Simulation summary

When gaseous PdH(hfac)⁻ (doublet, anion of: (hexafluoroacetylacetonato)hydridopalladium) is calculated with ωB97X-D3(BJ), the Pd partial atomic charge (Hirshfeld) is 0.18 e, the charge from Hirshfeld population analysis on the lone H bound to the central Pd is -0.33 e, the Hirshfeld partial charge on the hexafluoroacetylacetonate ligand is -0.86 e, the net Hirshfeld spin population at the Pd site is 0.84, the Hirshfeld atomic spin population of the lone hydrogen atom on the central palladium is 0.09 and the Hirshfeld spin population on the hfac ligand is 0.06.